Calculations on cyclo[CH2CH2CH2CH2CH](ads) → cyclo[CH2CH2CH2CHCH](ads) + H(ads) on the mixed Ru/Si-terminated (110) surface of CsCl-structured RuSi with RPBE//rev-vdW-DF2 yield an E_a from the adsorbed reactant of 0.79 eV.
Calculations on SiBr2I(ads) → SiBrI(ads) + Br(ads) on Si-terminated tetragonal MoSi2(112) with rev-vdW-DF2 (remark: this method missed its lab check; the saddle has no imaginary mode on a rigid slab) yield an E_a from the adsorbed reactant of 0.04 eV.